Computed values

An O atom (neighbours Ga at 1.82 Å (which has 4 O), In at 2.10 Å (4 O), In at 2.23 Å (5 O); 3.16 Å from the defect) at an O vacancy (charge +2; the missing O was bonded to 1 In and 2 Zn; nearest metals In at 2.3 Å, Zn at 2.5 Å, Zn at 2.8 Å, Ga at 3.2 Å and Ga at 3.4 Å) in amorphous InGaZnO4 of low density (4.75 g/cm³) (1 eV broadening, energy scale calibrated to ZnO's measured peak) was studied in r2SCAN with a full core hole (remark: such values missed their lab check; a learned potential made the glass), where its O K-edge absorption onset at a cross section of 0.25 Mb equals 530.52 eV, its O K-edge XAS centroid (528–548 eV) equals 538.19 eV, its O K-edge XAS peak position (1st of 4 peaks) equals 532.6 eV, its absorption peak position E$_{peak}$ at the O K edge (peak 2 of 4) equals 538.4 eV, its O K-edge XANES peak position (peak 3 of 4) equals 541.1 eV and its E$_{peak}$ (O K-edge XAS, peak 4 of 4) equals 544.3 eV.